Simulation summary

elpasolite Cs₂LiYCl₆ (Fm3̄m, #225) / PBE0 / magnetic moment per atom: 0.0 μ_B/atom